DFT results

At the ωB97X-D3(BJ) level, gaseous AgO⁺ (triplet, cation of: silver monoxide) shows a Ag-O distance of 2.340 Å.

According to ωB97X-D3(BJ), gaseous Ag(O2CH) (name: (formato)silver) has a Ag-O distance (center to ligand) of 2.303 Å and a O-Ag-O angle of 58 degrees.